Computed values

[transition-state theory on r2SCAN+rVV10] clean (110) surface of tungsten, reaction C6H13S* + H2O → HexSH + OH* at a full inhibitor layer of hexanethiol (bound by HexSH → C6H13S* + ½ H2; 6.1 per nm²), at a gas pressure of 10 Pa, in a 1.48 nm² simulation cell (remark: this method missed its lab check on layers' densities and losses; a higher saddle may lie on the way; an unconfirmed saddle; includes a rearrangement of the surface; the loss may only thin the layer; the reference surface relaxed to a lower form; the saddle may be that of another motion; with estimated vibrations): log₁₀ of the net reaction rate per surface site (s⁻¹) at 150 °C, side reactions ignored = -18.7, log₁₀ of the net reaction rate per surface site (s⁻¹) at 250 °C, side reactions ignored = -13.6, log₁₀ of the net reaction rate per surface site (s⁻¹) at 350 °C, side reactions ignored = -10.2, log₁₀ of the net reaction rate per surface site (s⁻¹) at 450 °C, side reactions ignored = -7.7
[transition-state theory on ωB97M-V//r2SCAN+rVV10] a-HfO2 (6.7 OH/nm²), reaction O-H* + HfI4 → O-HfI3* + HI at a full inhibitor layer of trimethoxy(propyl)silane (bound by Si(nPr)(OMe)3 + H* → SiC5H13O2* + CH4O; 2.5 per nm²), at a gas pressure of 10 Pa, in a 1.19 nm² simulation cell (remark: not checked against measurements; an unconfirmed saddle; one patch of a glass that a learned potential made; the separated products may be too high; with estimated vibrations): log₁₀ of the net reaction rate per surface site (s⁻¹) at 150 °C, side reactions ignored = 2.6, log₁₀ of the net reaction rate per surface site (s⁻¹) at 250 °C, side reactions ignored = 1.7, log₁₀ of the net reaction rate per surface site (s⁻¹) at 350 °C, side reactions ignored = 1.1
[transition-state theory on r2SCAN+rVV10] α-cristobalite SiO2(101) with 4.9 Q³ silanols per nm², reaction O-H* + MoO2Cl2 → O-MoO2Cl* + HCl at a full inhibitor layer of (dimethylamino)trimethylsilane (bound by SiMe3(NMe2) + H* → SiC3H9* + C2H7N; 2.5 per nm²), at a gas pressure of 10 Pa, in a 1.63 nm² simulation cell (remark: not checked against measurements; with estimated vibrations): log₁₀ of the net reaction rate per surface site (s⁻¹) at 250 °C, side reactions ignored = -7.1, log₁₀ of the net reaction rate per surface site (s⁻¹) at 400 °C, side reactions ignored = -5.9, log₁₀ of the net reaction rate per surface site (s⁻¹) at 550 °C, side reactions ignored = -5.2
[transition-state theory on rev-vdW-DF2//r2SCAN+rVV10] amorphous Si3N4 with 4.3 NH2 and 4.3 NH per nm², reaction C4H7O2* + H* → C3H8 + CO2* at a full inhibitor layer of butanoic acid (bound by nPrCOOH + NH2* → C4H7O2* + NH3; 4.3 per nm²), 1.16 nm² cell (remark: r2SCAN+rVV10 missed its lab check on layers' densities and losses; its edge-sharing tetrahedra may be unusually reactive; one patch of a glass that a learned potential made; the loss may only thin the layer; the slab has a lower form): log₁₀ of the net reaction rate per surface site (s⁻¹) at 150 °C, side reactions ignored = -25.9, log₁₀ of the net reaction rate per surface site (s⁻¹) at 250 °C, side reactions ignored = -18.4, log₁₀ of the net reaction rate per surface site (s⁻¹) at 350 °C, side reactions ignored = -13.3, log₁₀ of the net reaction rate per surface site (s⁻¹) at 450 °C, side reactions ignored = -9.7
[transition-state theory on rev-vdW-DF2//r2SCAN+rVV10] clean (0001) surface of ruthenium, reaction Ru(chd)(CO)3 → C9H7O3Ru* + H* (by C-H scission; Ru(chd)(CO)3 = tricarbonyl(1,3-cyclohexadiene)ruthenium) at a full inhibitor layer of pyridine (bound by pyridine → pyridine*; 2.5 per nm²), at a gas pressure of 10 Pa, in a 1.57 nm² simulation cell (remark: not checked against measurements; no path to this product was searched; the inhibitors move aside, over an unknown barrier; with estimated vibrations): log₁₀ of the net reaction rate per surface site (s⁻¹) at 150 °C, side reactions ignored = -15.9, log₁₀ of the net reaction rate per surface site (s⁻¹) at 250 °C, side reactions ignored = -13.7, log₁₀ of the net reaction rate per surface site (s⁻¹) at 350 °C, side reactions ignored = -12.1
[transition-state theory on ωB97M-V//r2SCAN+rVV10] a-Al2O3 (7.2 OH/nm²), reaction C6H6N* + H2 → aniline + H* at a full inhibitor layer of aniline (bound by aniline + OH* → C6H6N* + H2O; 4.5 per nm²), at a gas pressure of 10 Pa, in a 1.11 nm² simulation cell (remark: r2SCAN+rVV10 missed its lab check on layers' densities and losses; one patch of a glass that a learned potential made; the loss may only thin the layer; the slab has a lower form): log₁₀ of the net reaction rate per surface site (s⁻¹) at 150 °C, side reactions ignored = -19.5, log₁₀ of the net reaction rate per surface site (s⁻¹) at 250 °C, side reactions ignored = -15.3, log₁₀ of the net reaction rate per surface site (s⁻¹) at 350 °C, side reactions ignored = -12.4, log₁₀ of the net reaction rate per surface site (s⁻¹) at 450 °C, side reactions ignored = -10.3
[transition-state theory on r2SCAN+rVV10] clean (111) surface of copper, reaction HfCl4 → HfCl3* + Cl* at a full inhibitor layer of 1,3-dimethylimidazol-2-ylidene (bound by IMe → C5H7N2* + ½ H2; 3.4 per nm²), less one molecule per cell,, at a gas pressure of 10 Pa, in a 1.48 nm² simulation cell (remark: not checked against measurements; the inhibitors move aside, over an unknown barrier; the product can fall back, so it assumes a further step that takes 1 s; with estimated vibrations): log₁₀ of the net reaction rate per surface site (s⁻¹) at 150 °C, side reactions ignored = 0.9, log₁₀ of the net reaction rate per surface site (s⁻¹) at 250 °C, side reactions ignored = 0.3, log₁₀ of the net reaction rate per surface site (s⁻¹) at 350 °C, side reactions ignored = -1.6
[transition-state theory on rev-vdW-DF2//r2SCAN+rVV10] clean TiN(100) surface, reaction [C6H5S]* + Ru(EtCp)2 → EtCp* + [C6H5S]Ru(EtCp) (Ru(EtCp)2 = bis(ethylcyclopentadienyl)ruthenium) at a full inhibitor layer of benzenethiol (bound by PhSH → C6H5S* + ½ H2; 2.8 per nm²), at a gas pressure of 10 Pa, in a 1.78 nm² simulation cell (remark: not checked against measurements; from a constrained structure, not a true saddle; the constraint may raise the top; the products lie above the transition state; with estimated vibrations): log₁₀ of the net reaction rate per surface site (s⁻¹) at 150 °C, side reactions ignored = -27.5, log₁₀ of the net reaction rate per surface site (s⁻¹) at 250 °C, side reactions ignored = -21.7, log₁₀ of the net reaction rate per surface site (s⁻¹) at 350 °C, side reactions ignored = -17.9
[transition-state theory on r2SCAN+rVV10] bare Mo(110), reaction OctPO3H2 → C8H18O3P* + H* (by O-H scission; OctPO3H2 = octylphosphonic acid), 1.54 nm² cell, gas at 10 Pa (remark: this method missed its lab check on sticking probabilities; crowded by its periodic images): log₁₀ of the net reaction rate per surface site (s⁻¹) at 150 °C, side reactions ignored = 4.3, log₁₀ of the net reaction rate per surface site (s⁻¹) at 250 °C, side reactions ignored = 4.2, log₁₀ of the net reaction rate per surface site (s⁻¹) at 350 °C, side reactions ignored = 4.2, log₁₀ of the net reaction rate per surface site (s⁻¹) at 450 °C, side reactions ignored = 4.1